Calculated properties

We ran r2SCAN+rVV10 on the band of the O-H stretch of weakly hydrogen-bonded OH bonded to Si (the lower in wavenumber of 2 such; 2 modes per cell) at the reacting site before the step O-H* + SiMe2(NMe2)2 → O-SiMe(NMe2)2* + CH4 on SiO2(101) (α-cristobalite, 4.9 single silanols/nm²) (1.6 nm² cell) (remark: such values missed their lab check in r2SCAN+rVV10) and found that its harmonic wavenumber (intensity-weighted mean) is 3697 cm-1 and its harmonic wavenumber with D in place of H is 2693 cm-1.